Crystal & Case & Theory & Remark & ⁷¹Ga quadrupole coupling C_Q (eQV_zz/h) [MHz] & Asymmetry parameter η of the electric field gradient tensor \\
\hline
amorphous InGaZnO$_4$ with a low mass density of 5.53 g cm⁻³ & Ga atom (with a share of the trapped electrons; neighbours O at 1.87, 1.87 and 1.88 Å; nearest metal In at 2.60 Å; 3.42 Å from the defect) at interstitial H (charge -1; as a hydroxyl; nearest metals Zn at 2.3 Å, In at 2.6 Å, Zn at 2.9 Å, In at 2.9 Å and Ga at 2.9 Å) & LAK on r2SCAN geometries & such values missed their lab check; a learned potential made the glass; metals trap two of the electrons, and in HSE06 such forms are almost never as stable as charge +1; the sign means little, as η is near 1 & -15.6 & 0.83 \\